Calculations on rhombohedral RbNdO$_2$ (0001)/rhombohedral KLaO$_2$ (0001), lattice match 3 with r2SCAN+rVV10 with HSE06 band edges (remark: 4f levels left out) yield a VBO (RbNdO$_2$ − KLaO$_2$) of -0.178 eV and a CBO (RbNdO$_2$ − KLaO$_2$) of -0.519 eV.

Calculations on cubic Dy$_2$O$_3$ (110)/cubic CaF$_2$ (110) with r2SCAN+rVV10 with HSE06 band edges (remark: 4f levels left out) yield a VBO (Dy$_2$O$_3$ − CaF$_2$) of 2.87 eV and a CBO (Dy$_2$O$_3$ − CaF$_2$) of -1.13 eV.

With r2SCAN+rVV10 with HSE06 band edges, we obtain for cubic ZnTe (110)/cubic RbH (110), lattice match 3 a VBO (ZnTe − RbH) of 1.93 eV and a CBO (ZnTe − RbH) of 0.0639 eV.

Calculations on rhombohedral GaGeTe (0001)/rhombohedral ScCl$_3$ (0001) with r2SCAN+rVV10 with HSE06 band edges yield a VBO (GaGeTe − ScCl$_3$) of 4.17 eV and a CBO (GaGeTe − ScCl$_3$) of -0.178 eV.

Calculations on rhombohedral LaAlO$_3$ (10-14)/cubic Si (110) with r2SCAN+rVV10 with HSE06 band edges yield a VBO (LaAlO$_3$ − Si) of -4.40 eV and a CBO (LaAlO$_3$ − Si) of -0.275 eV. Experiment gives the interface of LaAlO3 with Si a conduction band offset of 2.4 eV (LaAlO3's edge is the higher). Experiment gives the interface of Si with LaAlO3 a valence band offset of 3.2 eV (Si's edge is the higher, film, XPS).

Calculations on rhombohedral SrNiF$_6$ (10-10)/tetragonal SnO$_2$ (110) with r2SCAN+rVV10 with HSE06 band edges yield a VBO (SrNiF$_6$ − SnO$_2$) of -2.36 eV and a CBO (SrNiF$_6$ − SnO$_2$) of -1.38 eV.

Calculations on tetragonal ZnIn$_2$Te$_4$ (100)/tetragonal CuInTe$_2$ (001) with r2SCAN+rVV10 with HSE06 band edges yield a VBO (ZnIn$_2$Te$_4$ − CuInTe$_2$) of -0.395 eV and a CBO (ZnIn$_2$Te$_4$ − CuInTe$_2$) of 0.220 eV.

With r2SCAN+rVV10 with HSE06 band edges, we obtain for cubic SrF$_2$ (110)/hexagonal InGaO$_3$ (11-20) a VBO (SrF$_2$ − InGaO$_3$) of -2.15 eV and a CBO (SrF$_2$ − InGaO$_3$) of 3.63 eV.

With r2SCAN+rVV10 with HSE06 band edges, we obtain for rhombohedral Ga$_3$PO$_7$ (11-20)/4H SiC (10-10) a VBO (Ga$_3$PO$_7$ − SiC) of -3.27 eV and a CBO (Ga$_3$PO$_7$ − SiC) of -0.944 eV.

With r2SCAN+rVV10 with HSE06 band edges, we obtain for cubic LiF (100)/cubic BeTe (100) a VBO (LiF − BeTe) of -6.85 eV and a CBO (LiF − BeTe) of 2.62 eV.

With r2SCAN+rVV10 with HSE06 band edges, we obtain for cubic SnF$_3$ (111)/4H SiC (0001)A a VBO (SnF$_3$ − SiC) of 0.563 eV and a CBO (SnF$_3$ − SiC) of 1.39 eV.

With r2SCAN+rVV10 with HSE06 band edges, we obtain for hexagonal CdSe (10-10)/rhombohedral SbI$_3$ (01-12), lattice match 2 a VBO (CdSe − SbI$_3$) of 0.0862 eV and a CBO (CdSe − SbI$_3$) of -0.646 eV.

Calculations on trigonal Tm$_2$O$_2$S (0001)/orthorhombic Ta$_3$N$_5$ (001) with r2SCAN+rVV10 with HSE06 band edges (remark: 4f levels left out) yield a VBO (Tm$_2$O$_2$S − Ta$_3$N$_5$) of -0.171 eV and a CBO (Tm$_2$O$_2$S − Ta$_3$N$_5$) of 1.73 eV.

With r2SCAN+rVV10 with HSE06 band edges, we obtain for tetragonal GeO$_2$ (110)/cubic ZnSe (110) a VBO (GeO$_2$ − ZnSe) of -3.65 eV and a CBO (GeO$_2$ − ZnSe) of -2.24 eV.

With r2SCAN+rVV10 with HSE06 band edges, we obtain for hexagonal ZnO (11-20)/tetragonal ScVO$_4$ (110) a VBO (ZnO − ScVO$_4$) of 1.38 eV and a CBO (ZnO − ScVO$_4$) of -0.234 eV.

Calculations on R-3 NaBiO3(0001) on Fm-3m NaCl(100) with r2SCAN+rVV10 with HSE06 band edges yield a VBO (NaBiO$_3$ − NaCl) of -0.0766 eV and a CBO (NaBiO$_3$ − NaCl) of -4.13 eV.

With r2SCAN+rVV10 with HSE06 band edges, we obtain for orthorhombic NaAlF$_4$ (010)/orthorhombic MoO$_3$ (100) a VBO (NaAlF$_4$ − MoO$_3$) of -0.0418 eV and a CBO (NaAlF$_4$ − MoO$_3$) of 6.05 eV.

Calculations on trigonal MgCl$_2$ (0001)/tetragonal CuBSe$_2$ (101), lattice match 2 with r2SCAN+rVV10 with HSE06 band edges yield a VBO (MgCl$_2$ − CuBSe$_2$) of -3.80 eV and a CBO (MgCl$_2$ − CuBSe$_2$) of 0.855 eV.

With r2SCAN+rVV10 with HSE06 band edges, we obtain for cubic KMgF$_3$ (100)/cubic Li$_2$O (111) a VBO (KMgF$_3$ − Li$_2$O) of -3.52 eV and a CBO (KMgF$_3$ − Li$_2$O) of -0.388 eV.

Calculations on tetragonal ZnF$_2$ (101)/rhombohedral LiRhO$_2$ (10-14) with r2SCAN+rVV10 with HSE06 band edges yield a VBO (ZnF$_2$ − LiRhO$_2$) of -3.52 eV and a CBO (ZnF$_2$ − LiRhO$_2$) of -0.750 eV.

Calculations on cubic KF (100)/rhombohedral RbYS$_2$ (10-11) with r2SCAN+rVV10 with HSE06 band edges yield a VBO (KF − RbYS$_2$) of -2.51 eV and a CBO (KF − RbYS$_2$) of 2.67 eV.

With r2SCAN+rVV10 with HSE06 band edges, we obtain for Pm-3m SrTiO3(100) on Fm-3m TbN(100) (remark: 4f levels left out) a VBO (SrTiO$_3$ − TbN) of -1.87 eV and a CBO (SrTiO$_3$ − TbN) of 0.735 eV.

With r2SCAN+rVV10 with HSE06 band edges, we obtain for hexagonal PbI$_2$ (0001) [4H polytype]/rhombohedral Te$_4$O$_9$ (0001) a VBO (PbI$_2$ − Te$_4$O$_9$) of 0.950 eV and a CBO (PbI$_2$ − Te$_4$O$_9$) of -0.472 eV.

Calculations on cubic KF (100)/rhombohedral Sr$_3$P$_2$O$_8$ (01-15), lattice match 2 with r2SCAN+rVV10 with HSE06 band edges yield a VBO (KF − Sr$_3$P$_2$O$_8$) of -1.61 eV and a CBO (KF − Sr$_3$P$_2$O$_8$) of -0.749 eV.